With DFT (PBEsol), we obtain for HfPtNiGa in #216 a formation energy from the elements of -0.71 eV per atom.
Calculations on SiGe in #8 with GFN1-xTB (tight binding) yield a volume of 23.1 A^3/atom.
Calculations on Hf2Ta3Pt in #166 (lattice fixed to that of Hf2V3Pt) with hybrid DFT (HSE06) yield a calculated energy gap of 0.00 eV.
With DFT (r2SCAN), we obtain for AuIrSe2 in R-3m a volume of 22.3 A^3/atom.
Calculations on Sc2HfIr2 in #164 (uniaxially strained by +2.25% along [11-20]) with PET-MAD-S 1.6 (machine-learned potential) yield a minimum optical phonon frequency ω_min at the Γ point (imaginary modes negative) of 112.3 1/cm.
Calculations on rock-salt HgO in Fm-3m with hybrid DFT (HSE06) yield a density of states within about 0.4 eV of the Fermi energy of 0.288 states/eV per atom and a highest zone-center phonon frequency of the computed cell of 325.3 1/cm.
Calculations on Nb6Cu3Ag in #38 (biaxial ε_∥ = -1.5%, (010) plane) with DFT (PBEsol) yield a minimum optical phonon frequency ω_min at the Γ point (imaginary modes negative) of 54.32 1/cm.
With MACE-MPA-0 (machine-learned potential), we obtain for Cs2Ni3Se4 in Fmmm a volume of 28.6 A^3/atom.
With hybrid DFT (HSE06), we obtain for TiV2SiC4 in #156 a minimum optical phonon frequency ω_min at the Γ point (imaginary modes negative) of 88.23 1/cm.
With r2SCAN+D3(BJ)-ATM, we obtain for InAl3PAs3 in Pmm2 (-3% uniaxial strain along [010]) a static dielectric constant ε_0 of 10.8.
With DFT (r2SCAN), we obtain for Ag6AsPS8 in #6 (uniaxially strained by -0.8% along [100]) a calculated energy gap of 1.07 eV.
Calculations on Ag3AuSe2 in R-3c (on the lattice of Na3AuSe2) with DFT (r2SCAN) yield a mean nearest-neighbor separation of 2.539 Å and a ⟨d_NN⟩ (Ag site, 6-fold coordination) of 2.965 Å.